Calculated properties

Crystal, Space group, Method, Remark, E_form [eV per atom]
Mn3Co5Pd2, #156, PBEsol, -, 0.12
Ti2VSSe5, #156, r2SCAN+D3(BJ), -, -1.18
Sc2Se, #164, HSE06, doubtful: it includes the strain energy of another functional's geometry, -1.09
CuNiPt6, #139, r2SCAN, -, -0.06
In2B2As3Bi, #42, HSE06, doubtful: it includes the strain energy of another functional's geometry, 0.27
Cu2FeGaSe4, I-42m, MACE-MPA-0 (machine-learned potential), -, -0.34
Mn2FeAl, #225, PET-OMat-S (machine-learned potential), not the ground state, -0.13
Ag12In3Au, Im-3m, PBEsol, -, -0.06
Mo3Re5, #123, PBEsol, -, 0.16
Si6Sn5, #15, PBEsol, -, 0.27
Pd8CuNiIn6, #139, SevenNet-l3i5 (machine-learned potential), -, -0.41
InAl5PSb5, #156, MACE-MPA-0 (machine-learned potential), -, -0.17
Sc2Co9Ga, #123, BEEF-vdW, -, -0.08
KWOsO6, #149, TM, doubtful: it includes the strain energy of another functional's geometry, -1.57
MgHg2Te3, #164, MACE-MPA-0 (machine-learned potential), -, -0.27
Ti3Nb2C4, #12, MS-B86bl, doubtful: it includes the strain energy of another functional's geometry, -0.81